Calculated properties

Within HSE06 on r2SCAN geometries, a Zn atom (bonded to 4 O; to 5 O without the defect; 2.29 Å from the defect) at an O vacancy with one H 2.4 Å away (charge -1; as H on metal; the missing O was bonded to 4 Zn; the metals nearest to the vacant site are Zn at 1.6 Å, Zn at 1.6 Å, Zn at 1.8 Å, Zn at 2.3 Å and Zn at 3.2 Å) in amorphous Ga-Zn oxide (Ga:Zn = 1:5) (remark: such values missed their lab check; a learned potential made the glass; the structure isn't a minimum in HSE06; it may ionize in a larger cell; metals trap two of the electrons, and in HSE06 such forms are almost never as stable as charge +1) is found to have a zinc-67 quadrupolar coupling C_Q of 17.2 MHz.
the surface reaction Ni(CH2CHCH2)2(ads) → Ni(CH2CHCH2)(CH2CHCH)(ads) + H(ads) on Al/Ni-terminated NiAl(110) with 22.4 Ni adatoms per nm² (cell cross-section 0.94 nm^2) was studied in RPBE//rev-vdW-DF2 (remark: the surface itself rearranges; it binds differently on the clean surface), where its coverage-induced shift of the transition-state energy from its clean-surface value, both relative to the gas phase equals -2.17 eV.
Ag_In in bixbyite In2O3 (most stable geometry for each charge state) was studied in DD-r2SCAN (remark: the supercell may bias an open shell's anisotropy; not checked against measurements), where its algebraically smallest eigenvalue of Pij, the elastic dipole tensor, in the -1 charge state with EF at the valence-band edge (positive if the crystal expands) equals 2.3 eV, its second-largest principal value of the elastic dipole tensor Pij at q = -1 with the Fermi level at the valence band edge (positive sign for expansion) equals 5.4 eV and its maximum eigenvalue of the elastic dipole tensor Pij for q = -1 and EF = E_VBM (positive = expansive) equals 5.6 eV.
Within r2SCAN+rVV10, Pd grown pseudomorphically on the clean (100) surface of cubic TaN (remark: this method missed its lab check on wetting; this method wrongly makes the bulk metal magnetic; depends on the slab's thickness, as the crystal is unstable; includes a change of the substrate itself; a soft, vacancy-free slab, unlike the real crystal) is found to have an incremental formation energy per atom of layer 1 vs. unstrained bulk metal (negative values indicate wetting) of 0.14 eV and a film growth energy per atom for monolayer 2, referenced to the relaxed bulk metal of -0.14 eV.
Within HSE06+D3(BJ)//r2SCAN+rVV10, one Y adatom on a diamond(111) surface whose top C atoms each carry one H (remark: the same calculation in r2SCAN+rVV10 missed its lab check on metal adatoms) is found to have a ΔE_ads from the free atom (negative = exothermic) of -0.526 eV.
the dissociation of adsorbed NH2N into adsorbed NHN and H on Pt(111) was studied in RPBE//rev-vdW-DF2 (remark: not checked against measurements), where its reaction energy at infinite separation of the adsorbed species equals 0.03 eV.
Within PBE0-D3(BJ)/SMD//B3LYP-D4, H3PO4 attack on a SiF3-OSi(OH)3 cluster representing SiO2 with Si–O bond rupture in aqueous medium (6 additional explicit water molecules, 1 M etchant, associative pathway, not the lowest path found) (remark: this method missed its lab check) is found to have an overall free-energy barrier ΔG‡ (25 °C, largest climb from the reactants or any earlier minimum) of 52.1 kJ/mol.
An In atom (bonded to 6 O; to 5 O without the defect; 3.12 Å from the defect) at interstitial H (charge -1; as a hydroxyl; nearest metals Ga at 2.3 Å, Zn at 2.5 Å, In at 2.6 Å, Ga at 3.1 Å and In at 3.1 Å) in amorphous In-Ga-Zn oxide (In:Ga:Zn = 2:3:1) was studied in LAK on r2SCAN geometries (remark: such values missed their lab check, which had only other elements; a learned potential made the glass; metals trap two of the electrons, and in HSE06 such forms are almost never as stable as charge +1; includes a lasting rearrangement of the glass; the sign means little, as η is near 1), where its C_Q (e²qQ/h) of ¹¹⁵In equals 181 MHz.
An In atom (neighbours O at 2.08, 2.13, 2.18 and 2.29 Å; H at 1.81 Å; nearest metal In at 3.09 Å; 1.81 Å from the defect) at an O vacancy holding one H (charge +1; as H on metal; the missing O was bonded to 3 In and 1 Zn; nearest metals In at 2.0 Å, In at 2.3 Å, Zn at 2.6 Å, In at 2.7 Å and In at 3.6 Å) in In-Zn-O in the amorphous phase (In:Zn at. ratio 1:3) was studied in r2SCAN (remark: not checked against measurements; a learned potential made the glass; without the cell's charged background, about 0.2 eV higher per unit of positive charge; with the core hole its sign may differ), where its initial-state indium 1s core-electron binding energy minus its mean value in the film without defects equals 0.37 eV and its ΔEB(In 1s, initial state) with respect to the same site in the defect-free cell equals 0.39 eV.
The band of the bend of OH bonded to Si (mixed with the motion of the slab's own bonds; the 3rd highest in wavenumber of 3 such; one mode per cell) at the reacting site before the step O-H* + SiMe2(NMe2)2 → O-SiMe(NMe2)2* + CH4 on amorphous SiO2 with 4.1 OH/nm² (supercell cross-section 1.5 nm²) was studied in rev-vdW-DF2 (remark: not checked against measurements; one small patch, and a learned potential made the glass; less sure, as it couples to atoms that were held), where its infrared intensity I⊥ (per cell, field perpendicular to the surface plane) equals 15 km/mol.
The band of the antisymmetric C-H stretch of CH3 bonded to C (the 3rd highest in wavenumber of 3 such; one mode per cell) at the reacting site after the step ZnEt2 → ZnEt* + Et* on bare Rh(111) surface (supercell cross-section 1.0 nm²) was studied in rev-vdW-DF2 (remark: the product may have lower forms), where its average length of the stretching bonds equals 1.108 Å.
Si-H bond breaking by aqueous OH⁻ etchant on silicon (SiH(SiH3)(OH)-H cluster model) (3 additional explicit water molecules, 1 M etchant, associative pathway, not the lowest path found) was studied in ωB97M-V/SMD//B3LYP-D4 (remark: this method missed its lab check), where its overall free-energy barrier ΔG‡ (25 °C, largest climb from the reactants or any earlier minimum) equals 51.7 kJ/mol.
Cleavage fracture on (10-10) planes in InP (space group P63mc, hexagonal) (B4 structure, cut through a 2.41 Å interplanar gap, each side ending in In and P atoms) was studied in r2SCAN (remark: not checked against measurements), where its relaxed work of separation W_sep in the 1×1 surface cell (both surfaces combined) equals 1.262 J/m², its rigid W_sep (both faces together, unrelaxed) equals 2.02 J/m², its σ_max of the rigid traction–separation curve equals 13.8 GPa, its crack opening at the maximum of the traction–separation curve equals 0.6 Å and its ideal work of separation per severed bond (no relaxation) equals 1.80 eV.
Within G0W0@ωB97X-D3(BJ)//ωB97X-D3(BJ), gaseous CoCp(C2Me2)(CO) (name: (2-butyne)(carbonyl)(cyclopentadienyl)cobalt) (remark: not checked against measurements) is found to have a vertical ionization energy from occupied level 19 (counted from the HOMO, degenerate levels as one) of 18.3 eV, a vertical ionization energy from occupied level 20 (counted from the HOMO, degenerate levels as one) of 21.7 eV, a vertical ionization energy from occupied level 21 (counted from the HOMO, degenerate levels as one) of 22.5 eV, a vertical ionization energy from occupied level 22 (counted from the HOMO, degenerate levels as one) of 23.5 eV, a vertical ionization energy from occupied level 23 (counted from the HOMO, degenerate levels as one) of 24.7 eV and a vertical ionization energy from occupied level 24 (counted from the HOMO, degenerate levels as one) of 27.0 eV.
gaseous AsMe2(SiMe3) (name: dimethyl(trimethylsilyl)arsine) was studied in r2SCAN-D4//ωB97X-D3(BJ) (remark: not checked against measurements), where its ionization energy without geometry relaxation equals 7.86 eV and its adiabatic ionization potential equals 7.19 eV.
Ga2S2Se quintuple layer of α-In2Se3 type (Se-Ga-S-Ga-S from the top) (relaxed from a polar starting structure with the fourfold-coordinated metal at the bottom and the sixfold-coordinated one on top) was studied in PBEsol (remark: not checked against measurements), where its lattice parameter equals 3.654 Å, its thickness between the outermost atomic planes equals 6.00 Å, its height of the central anion layer above the metals' mean position equals 0.351 Å, its 2D electric polarization along the upward surface normal equals -10.36 pC/m and its electrostatic potential offset of the upper vacuum from the lower vacuum equals -1.170 V.